PBEsol on r²SCAN+rVV10 geometries run on (Sc, Nb) co-doped BaTiO₃ perovskite (1 Sc and 1 Nb on Ti sites per 8 f.u.), lowest arrangement found, stress-free, space group Cm, pseudocubic axes a ≤ b ≤ c (remark: not checked against measurements) finished: ⟨Z*aa⟩ of Nb = 7.92 e, average Born effective charge of Nb along the b axis = 7.92 e, mean niobium Born dynamical charge along c = 7.02 e, ⟨Z*aa⟩ of Sc = 5.21 e, average Born effective charge of Sc along the b axis = 5.21 e, mean scandium Born dynamical charge along c = 5.07 e